PtCoW2 (Pmm2, orthorhombic), at 2 GPa
functional: r2SCAN
longest Co–X distance (X = first-shell neighbor): 2.803 Å
ΔV/V: -0.640 %

Cu3NiIr2Co2 (P1, triclinic), under biaxial strain of +1.6% in the (001) plane
functional: PBE
longest Co–X distance (X = first-shell neighbor): 2.770 Å
lattice strain perpendicular to the (001) planes: -1.087 %

NiCo3Si8 (Pmmm, orthorhombic), +3% [001] uniaxial strain
functional: PBE
longest Co–X distance (X = first-shell neighbor): 2.357 Å
mean ε_trans: -0.903 %

CoRuNb (Imma, orthorhombic), under biaxial strain of +1% in the (100) plane
functional: PBEsol
longest Co–X distance (X = first-shell neighbor): 2.455 Å
lattice strain perpendicular to the (100) planes: -0.872 %

CoFePt2Ni4 (Pmmm), -1.6% biaxial strain in the (001) plane
functional: LDA
longest Co–X distance (X = first-shell neighbor): 2.531 Å
lattice strain perpendicular to the (001) planes: 1.942 %

NiCo3RuSi10 (Imm2, orthorhombic), under biaxial strain of +1% in the (001) plane
functional: r2SCAN
longest Co–X distance (X = first-shell neighbor): 2.328 Å
lattice strain perpendicular to the (001) planes: -1.040 %

NiPd2Co2Fe5 (Amm2, orthorhombic)
functional: PBEsol
longest Co–X distance (X = first-shell neighbor): 2.856 Å

CoZnPt2O4 (P2/m, monoclinic), under biaxial strain of -2% in the (100) plane
functional: PBEsol
longest Co–X distance (X = first-shell neighbor): 1.872 Å
lattice strain perpendicular to the (100) planes: 2.145 %

CoFe (Amm2)
functional: PBEsol
longest Co–X distance (X = first-shell neighbor): 2.435 Å

Co3Cu2 (C2/m), +1.6% biaxial strain in the (100) plane
functional: PBEsol
longest Co–X distance (X = first-shell neighbor): 2.587 Å
lattice strain perpendicular to the (100) planes: -1.972 %

CoRu (Cm, monoclinic), -4.5% [001] uniaxial strain
functional: PBEsol
longest Co–X distance (X = first-shell neighbor): 2.584 Å
mean ε_trans: 1.169 %

VCoSi (Pnma), +0.5% biaxial strain in the (001) plane
functional: PBE
longest Co–X distance (X = first-shell neighbor): 2.286 Å
lattice strain perpendicular to the (001) planes: -0.373 %